First-principles data

We ran HSE06 on r²SCAN geometries on an O atom (neighbours Zn at 1.90 Å (which has 4 O), In at 2.05 Å (5 O), In at 2.14 Å (6 O); 2.43 Å from the defect) at an O vacancy holding two H (charge +1; as two H on metals; the missing O was bonded to 2 In and 1 Ga; nearest metals Ga at 1.7 Å, In at 2.1 Å, Zn at 3.1 Å, In at 3.3 Å and Zn at 3.3 Å) in amorphous In-Ga-Zn-O (In:Ga:Zn = 5:1:6) (remark: a learned potential made the glass; the structure isn't a minimum in HSE06; this form is never the stable one in HSE06) and found that its isotropic component of the ¹⁷O hyperfine tensor is -35.9 MHz, its smallest-magnitude ¹⁷O A-tensor principal component is -11.5 MHz, its principal value of A(¹⁷O) with the second-largest magnitude is -11.7 MHz and its ¹⁷O hyperfine tensor eigenvalue of greatest magnitude is -84.4 MHz.
We ran HSE06 on r²SCAN geometries on an O atom (neighbours Ga at 1.82 Å (which has 4 O), Zn at 1.95 Å (4 O), Zn at 1.97 Å (4 O); 5.86 Å from the defect) at an O vacancy (charge +1; the missing O was bonded to 2 Ga and 1 Zn; nearest metals Ga at 1.1 Å, Zn at 2.1 Å, Ga at 2.8 Å, Ga at 3.0 Å and Ga at 3.2 Å) in a-InGaZnO<sub>4</sub> (remark: not checked against measurements; a learned potential made the glass; this form is never the stable one in HSE06) and found that its isotropic component of the ¹⁷O hyperfine tensor is -51.1 MHz, its smallest-magnitude ¹⁷O A-tensor principal component is -43.2 MHz, its principal value of A(¹⁷O) with the second-largest magnitude is -43.3 MHz and its ¹⁷O hyperfine tensor eigenvalue of greatest magnitude is -66.6 MHz.
When an O atom (neighbours Ga at 1.79 Å (which has 3 O), In at 2.12 Å (5 O), In at 2.22 Å (7 O); 2.72 Å from the defect) at an O vacancy (charge +1; the missing O was bonded to 2 Ga; nearest metals Ga at 1.7 Å, Ga at 1.9 Å, Ga at 2.6 Å, In at 3.3 Å and In at 3.6 Å) in amorphous In-Ga-O with In:Ga = 1:2 is calculated with HSE06 on r²SCAN geometries (remark: not checked against measurements; a learned potential made the glass; this form is never the stable one in HSE06), the isotropic component of the ¹⁷O hyperfine tensor is -43.6 MHz, the smallest-magnitude ¹⁷O A-tensor principal component is -28.4 MHz, the principal value of A(¹⁷O) with the second-largest magnitude is -29.5 MHz and the ¹⁷O hyperfine tensor eigenvalue of greatest magnitude is -72.8 MHz.
When an O atom (neighbours Zn at 1.99 Å (which has 4 O), Zn at 2.00 Å (4 O), In at 2.10 Å (4 O), In at 2.21 Å (4 O); 2.78 Å from the defect) at an O vacancy (charge +1; the missing O was bonded to 2 In and 1 Zn; nearest metals In at 2.0 Å, Zn at 2.1 Å, In at 2.2 Å, Ga at 3.5 Å and In at 3.5 Å) in amorphous In-Ga-Zn-O (In:Ga:Zn = 4:2:3) is calculated with HSE06 on r²SCAN geometries (remark: not checked against measurements; a learned potential made the glass; it may ionize in a larger cell; this form is never the stable one in HSE06), the isotropic component of the ¹⁷O hyperfine tensor is -158 MHz, the smallest-magnitude ¹⁷O A-tensor principal component is -139 MHz, the principal value of A(¹⁷O) with the second-largest magnitude is -141 MHz and the ¹⁷O hyperfine tensor eigenvalue of greatest magnitude is -195 MHz.
We ran LAK on r²SCAN geometries on an O atom (neighbours Zn at 1.99 Å (which has 4 O), In at 2.07 Å (4 O), In at 2.17 Å (6 O); 2.83 Å from the defect) at an O vacancy (charge +1; the missing O was bonded to 2 In and 1 Ga; nearest metals In at 2.1 Å, Ga at 2.5 Å, In at 2.6 Å, Zn at 3.1 Å and In at 4.0 Å) in amorphous In-Ga-Zn oxide (In:Ga:Zn = 1:1:2) (remark: not checked against measurements; a learned potential made the glass; this form is never the stable one in HSE06) and found that its isotropic component of the ¹⁷O hyperfine tensor is -49.0 MHz, its smallest-magnitude ¹⁷O A-tensor principal component is -37.6 MHz, its principal value of A(¹⁷O) with the second-largest magnitude is -38.2 MHz and its ¹⁷O hyperfine tensor eigenvalue of greatest magnitude is -71.2 MHz.
When an O atom (neighbours Ga at 1.87 Å (which has 4 O), In at 2.10 Å (3 O), In at 2.22 Å (6 O), In at 2.56 Å (6 O); 4.02 Å from the defect) at an O vacancy holding one H (charge 0; as H on metal; the missing O was bonded to 2 In and 2 Ga; nearest metals Ga at 1.9 Å, Ga at 2.1 Å, In at 2.2 Å, In at 2.6 Å and Ga at 3.4 Å) in amorphous In-Ga-O with In:Ga = 2:1 is calculated with HSE06 on r²SCAN geometries (remark: not checked against measurements; a learned potential made the glass; it may ionize in a larger cell; this form is never the stable one in HSE06), the isotropic component of the ¹⁷O hyperfine tensor is -45.6 MHz, the smallest-magnitude ¹⁷O A-tensor principal component is -36.3 MHz, the principal value of A(¹⁷O) with the second-largest magnitude is -36.5 MHz and the ¹⁷O hyperfine tensor eigenvalue of greatest magnitude is -64.0 MHz.
We ran HSE06 on r²SCAN geometries on an O atom (neighbours Zn at 1.94 Å (which has 4 O), Zn at 1.97 Å (5 O), Zn at 2.02 Å (4 O), In at 2.13 Å (4 O); 3.2 Å from the defect) at an O vacancy (charge +1; the missing O was bonded to 1 In, 1 Ga and 1 Zn; nearest metals In at 2.1 Å, Ga at 2.2 Å, Zn at 2.4 Å, Zn at 3.2 Å and Ga at 3.2 Å) in amorphous In-Ga-Zn-O (In:Ga:Zn = 1:3:6) (remark: not checked against measurements; a learned potential made the glass; it may ionize in a larger cell; this form is never the stable one in HSE06) and found that its isotropic component of the ¹⁷O hyperfine tensor is -53.1 MHz, its smallest-magnitude ¹⁷O A-tensor principal component is -45.7 MHz, its principal value of A(¹⁷O) with the second-largest magnitude is -45.9 MHz and its ¹⁷O hyperfine tensor eigenvalue of greatest magnitude is -67.8 MHz.
When an O atom (neighbours Ga at 1.91 Å (which has 4 O), Ga at 1.96 Å (4 O), Ga at 1.99 Å (4 O); 2.26 Å from the defect) at an O vacancy holding one H (charge 0; as H on metal; the missing O was bonded to 3 Ga; nearest metals Ga at 1.8 Å, Ga at 2.0 Å, Ga at 2.6 Å, Ga at 2.7 Å and Ga at 3.0 Å) in amorphous Ga2O3 is calculated with LAK on r²SCAN geometries (remark: not checked against measurements; a learned potential made the glass; it may ionize in a larger cell; this form is never the stable one in HSE06), the isotropic component of the ¹⁷O hyperfine tensor is -199 MHz, the smallest-magnitude ¹⁷O A-tensor principal component is -187 MHz, the principal value of A(¹⁷O) with the second-largest magnitude is -187 MHz and the ¹⁷O hyperfine tensor eigenvalue of greatest magnitude is -222 MHz.
We ran HSE06 on r²SCAN geometries on an O atom (neighbours In at 2.18 Å (which has 6 O), Zn at 2.18 Å (4 O), Zn at 2.20 Å (5 O), In at 2.31 Å (5 O), In at 2.34 Å (6 O); H at 2.30 Å; 2.3 Å from the defect) at interstitial H (charge 0; as H on metal; nearest metals Zn at 1.7 Å, Zn at 2.2 Å, Zn at 2.6 Å, In at 2.6 Å and Zn at 2.6 Å) in amorphous In-Zn-O with In:Zn = 1:5 (remark: a learned potential made the glass; this form is never the stable one in HSE06) and found that its isotropic component of the ¹⁷O hyperfine tensor is -47.7 MHz, its smallest-magnitude ¹⁷O A-tensor principal component is -25.0 MHz, its principal value of A(¹⁷O) with the second-largest magnitude is -25.1 MHz and its ¹⁷O hyperfine tensor eigenvalue of greatest magnitude is -93.1 MHz.
When an O atom (neighbours Ga at 1.83 Å (which has 4 O), Zn at 1.97 Å (3 O), In at 2.12 Å (5 O); H at 2.08 Å; 2.08 Å from the defect) at an O vacancy holding two H (charge +1; as two H on metals; the missing O was bonded to 1 In, 1 Ga and 2 Zn; nearest metals Ga at 1.7 Å, Zn at 1.9 Å, Zn at 2.3 Å, In at 2.8 Å and Zn at 3.5 Å) in amorphous In-Ga-Zn-O (In:Ga:Zn = 1:3:2) is calculated with DFT (r2SCAN) (remark: a learned potential made the glass; this form is never the stable one in HSE06), the isotropic component of the ¹⁷O hyperfine tensor is -107 MHz, the smallest-magnitude ¹⁷O A-tensor principal component is -73.0 MHz, the principal value of A(¹⁷O) with the second-largest magnitude is -74.0 MHz and the ¹⁷O hyperfine tensor eigenvalue of greatest magnitude is -175 MHz.
When an O atom (neighbours Ga at 1.83 Å (which has 3 O), Ga at 1.89 Å (4 O), Zn at 2.13 Å (4 O); 3.15 Å from the defect) at an O vacancy holding one H (charge 0; as H on metal; the missing O was bonded to 3 Ga; nearest metals Ga at 1.7 Å, Ga at 1.9 Å, Ga at 2.2 Å, Zn at 3.1 Å and Ga at 3.1 Å) in amorphous Ga-Zn-O with Ga:Zn = 2:1 is calculated with HSE06 on r²SCAN geometries (remark: not checked against measurements; a learned potential made the glass; this form is never the stable one in HSE06), the isotropic component of the ¹⁷O hyperfine tensor is -38.7 MHz, the smallest-magnitude ¹⁷O A-tensor principal component is -30.2 MHz, the principal value of A(¹⁷O) with the second-largest magnitude is -30.2 MHz and the ¹⁷O hyperfine tensor eigenvalue of greatest magnitude is -55.6 MHz.
When an O atom (neighbours Ga at 1.80 Å (which has 5 O), Zn at 1.94 Å (4 O), Zn at 1.95 Å (4 O); H at 2.22 Å; 2.22 Å from the defect) at interstitial H (charge 0; as H on metal; nearest metals Zn at 2.0 Å, Zn at 2.1 Å, Ga at 2.8 Å, Zn at 2.9 Å and Ga at 3.0 Å) in amorphous In-Ga-Zn oxide (In:Ga:Zn = 2:2:1) is calculated with LAK on r²SCAN geometries (remark: a learned potential made the glass; this form is never the stable one in HSE06), the isotropic component of the ¹⁷O hyperfine tensor is -46.8 MHz, the smallest-magnitude ¹⁷O A-tensor principal component is -25.9 MHz, the principal value of A(¹⁷O) with the second-largest magnitude is -26.7 MHz and the ¹⁷O hyperfine tensor eigenvalue of greatest magnitude is -87.8 MHz.